Calculated properties

## Ce2S2Te (P-3m1, no. 164), cell parameters taken from Lu2S2Te
PET-OMat-S (machine-learned potential) results
c44: 46.33 GPa
VRH Poisson's ratio: 0.329
polycrystalline longitudinal elastic wave velocity vl: 4.110 km/s
S-wave velocity of the polycrystalline material: 2.076 km/s
Debye temperature (elastic): 235.9 K

## MgCdHg2Te4 (I-4m2, no. 119)
MACE-MPA-0 (machine-learned potential) results
c44: 10.39 GPa
VRH Poisson's ratio: 0.331
polycrystalline longitudinal elastic wave velocity vl: 2.641 km/s
S-wave velocity of the polycrystalline material: 1.329 km/s
Debye temperature (elastic): 143.6 K

## In2BiAs (P-4m2, no. 115), cell parameters taken from In2BiSb
SevenNet-0+D3(BJ) (machine-learned potential) results
c44: 12.72 GPa
VRH Poisson's ratio: 0.304
polycrystalline longitudinal elastic wave velocity vl: 2.597 km/s
S-wave velocity of the polycrystalline material: 1.379 km/s
Debye temperature (elastic): 138.0 K

## PtCu2Al3 (P4/mmm)
SevenNet-0 (machine-learned potential) results
c44: 36.08 GPa
VRH Poisson's ratio: 0.424

## W2GaC (R-3m), on the lattice of Nb2GaC
r²SCAN results
c44: -66.07 GPa

## GdCdAsO (P4/nmm)
MACE-MPA-0 (machine-learned potential) results
c44: 11.28 GPa
VRH Poisson's ratio: 0.367
polycrystalline longitudinal elastic wave velocity vl: 3.756 km/s
S-wave velocity of the polycrystalline material: 1.723 km/s
Debye temperature (elastic): 215.3 K

## CdZn2Se2Te (P3m1, no. 156)
SevenNet-l3i5 (machine-learned potential) results
c44: 15.76 GPa
VRH Poisson's ratio: 0.333
polycrystalline longitudinal elastic wave velocity vl: 3.663 km/s
S-wave velocity of the polycrystalline material: 1.832 km/s
Debye temperature (elastic): 202.4 K

## Mn2Co3GaS8 (R-3m)
MACE-MPA-0 (machine-learned potential) results
remark: not the ground state
c44: 31.62 GPa
VRH Poisson's ratio: 0.277
polycrystalline longitudinal elastic wave velocity vl: 5.057 km/s
S-wave velocity of the polycrystalline material: 2.809 km/s
Debye temperature (elastic): 365.7 K

## In4GaAs5 (I-4, no. 82)
PET-OMat-S (machine-learned potential) results
c44: 35.51 GPa
VRH Poisson's ratio: 0.273
empirical-model Hv: 4.069 GPa
polycrystalline longitudinal elastic wave velocity vl: 4.040 km/s
S-wave velocity of the polycrystalline material: 2.258 km/s
Debye temperature (elastic): 245.3 K

## MgHgSe2 (P-4m2, no. 115)
PET-OMat-S (machine-learned potential) results
c44: 22.05 GPa
VRH Poisson's ratio: 0.341
polycrystalline longitudinal elastic wave velocity vl: 3.376 km/s
S-wave velocity of the polycrystalline material: 1.659 km/s
Debye temperature (elastic): 180.8 K

## Mn6GaGe (P4/mmm)
PBEsol results
remark: not the ground state
c44: 145.2 GPa
VRH Poisson's ratio: 0.364
polycrystalline longitudinal elastic wave velocity vl: 5.861 km/s
S-wave velocity of the polycrystalline material: 2.708 km/s
Debye temperature (elastic): 401.8 K

## MgMoN2 (R-3m, no. 166)
SevenNet-0 (machine-learned potential) results
c44: 103.0 GPa
VRH Poisson's ratio: 0.368
polycrystalline longitudinal elastic wave velocity vl: 8.445 km/s
S-wave velocity of the polycrystalline material: 3.855 km/s
Debye temperature (elastic): 601.9 K

## FeNi2 (P-3m1)
MACE-MPA-0 (machine-learned potential) results
c44: 76.31 GPa
VRH Poisson's ratio: 0.299
polycrystalline longitudinal elastic wave velocity vl: 5.891 km/s
S-wave velocity of the polycrystalline material: 3.153 km/s
Debye temperature (elastic): 467.4 K

## MoIr7 (P-6m2, no. 187), cell parameters taken from MoCo7
PBEsol results
c44: 333.2 GPa
VRH Poisson's ratio: 0.338
polycrystalline longitudinal elastic wave velocity vl: 8.019 km/s
S-wave velocity of the polycrystalline material: 3.970 km/s
Debye temperature (elastic): 601.2 K

## PtNi5 (P-62m)
EAM (force field) results
c44: 60.20 GPa
VRH Poisson's ratio: 0.335
polycrystalline longitudinal elastic wave velocity vl: 4.880 km/s
S-wave velocity of the polycrystalline material: 2.431 km/s
Debye temperature (elastic): 363.0 K

## FeCo2InN (P4/mmm)
r²SCAN results
remark: doubtful
c44: 75.81 GPa
VRH Poisson's ratio: 0.299
polycrystalline longitudinal elastic wave velocity vl: 6.093 km/s
S-wave velocity of the polycrystalline material: 3.263 km/s
Debye temperature (elastic): 481.8 K

## IrNi6Ag (P4/mmm, no. 123)
SevenNet-0 (machine-learned potential) results
c44: 93.50 GPa
VRH Poisson's ratio: 0.356
polycrystalline longitudinal elastic wave velocity vl: 4.939 km/s
S-wave velocity of the polycrystalline material: 2.336 km/s
Debye temperature (elastic): 340.6 K

## VRu8 (I4/mmm)
PET-OMat-S (machine-learned potential) results
c44: 187.2 GPa
VRH Poisson's ratio: 0.288
polycrystalline longitudinal elastic wave velocity vl: 6.333 km/s
S-wave velocity of the polycrystalline material: 3.454 km/s
Debye temperature (elastic): 478.2 K

## CaGdPTe (R3m, no. 160)
SevenNet-0 (machine-learned potential) results
c44: 32.18 GPa
VRH Poisson's ratio: 0.271
polycrystalline longitudinal elastic wave velocity vl: 4.160 km/s
S-wave velocity of the polycrystalline material: 2.332 km/s
Debye temperature (elastic): 254.4 K

## NiInGaTe4 (I-4, no. 82)
MACE-MPA-0 (machine-learned potential) results
c44: 15.47 GPa
VRH Poisson's ratio: 0.310
polycrystalline longitudinal elastic wave velocity vl: 2.869 km/s
S-wave velocity of the polycrystalline material: 1.504 km/s
Debye temperature (elastic): 159.2 K

## CoPt3 (P4/nmm, no. 129)
PET-OMat-S (machine-learned potential) results
c44: 73.12 GPa
VRH Poisson's ratio: 0.366
polycrystalline longitudinal elastic wave velocity vl: 4.087 km/s
S-wave velocity of the polycrystalline material: 1.878 km/s
Debye temperature (elastic): 258.3 K

## Co2Fe3Ni2 (R3m, no. 160)
SevenNet-l3i5 (machine-learned potential) results
c44: 77.09 GPa
VRH Poisson's ratio: 0.336
polycrystalline longitudinal elastic wave velocity vl: 6.848 km/s
S-wave velocity of the polycrystalline material: 3.403 km/s
Debye temperature (elastic): 508.9 K

## ScNbP2 (P4/mmm, no. 123)
PET-OMAD-S (machine-learned potential) results
c44: 32.38 GPa
VRH Poisson's ratio: 0.302
polycrystalline longitudinal elastic wave velocity vl: 6.436 km/s
S-wave velocity of the polycrystalline material: 3.425 km/s
Debye temperature (elastic): 446.5 K

## Rb2ZnSnTe4 (I-42m, no. 121)
PET-OMAD-S+D3(BJ) (machine-learned potential) results
c44: 16.01 GPa
VRH Poisson's ratio: 0.236
polycrystalline longitudinal elastic wave velocity vl: 2.794 km/s
S-wave velocity of the polycrystalline material: 1.643 km/s
Debye temperature (elastic): 172.3 K

## Sc5Ag4Al (P4/mmm, no. 123)
PBEsol results
c44: 55.87 GPa
VRH Poisson's ratio: 0.319
polycrystalline longitudinal elastic wave velocity vl: 4.862 km/s
S-wave velocity of the polycrystalline material: 2.508 km/s
Debye temperature (elastic): 311.7 K

## Cd4SnSe5 (I4/mmm, no. 139)
MACE-MPA-0 (machine-learned potential) results
c44: 20.65 GPa
VRH Poisson's ratio: 0.306
polycrystalline longitudinal elastic wave velocity vl: 3.597 km/s
S-wave velocity of the polycrystalline material: 1.901 km/s
Debye temperature (elastic): 218.2 K

## AlMo8 (I4/mmm)
PET-OMat-S (machine-learned potential) results
c44: 93.72 GPa
VRH Poisson's ratio: 0.312
polycrystalline longitudinal elastic wave velocity vl: 6.194 km/s
S-wave velocity of the polycrystalline material: 3.239 km/s
Debye temperature (elastic): 431.3 K

## Ag3TlTiS4 (P-43m, no. 215)
BEEF-vdW results
c44: 2.55 GPa
VRH Poisson's ratio: 0.415
polycrystalline longitudinal elastic wave velocity vl: 2.764 km/s
S-wave velocity of the polycrystalline material: 1.053 km/s
Debye temperature (elastic): 117.7 K

## Fe5Ga (P-3m1, no. 164)
PET-OMat-S (machine-learned potential) results
c44: 52.89 GPa
VRH Poisson's ratio: 0.314
polycrystalline longitudinal elastic wave velocity vl: 5.027 km/s
S-wave velocity of the polycrystalline material: 2.619 km/s
Debye temperature (elastic): 383.2 K

## NiIn2S4 (I-4, no. 82)
MACE-MPA-0 (machine-learned potential) results
c44: 19.29 GPa
VRH Poisson's ratio: 0.301

## Mg4Cd3Se5Te2 (R3m, no. 160)
SevenNet-l3i5 (machine-learned potential) results
c44: 25.55 GPa
VRH Poisson's ratio: 0.306
polycrystalline longitudinal elastic wave velocity vl: 4.091 km/s
S-wave velocity of the polycrystalline material: 2.165 km/s
Debye temperature (elastic): 251.0 K

## K2CdSiSe4 (I-42m, no. 121)
PET-MAD-S 1.6 (machine-learned potential) results
remark: doubtful: the cell is unstable against strain in DFT
c44: 1.04 GPa
VRH Poisson's ratio: 0.406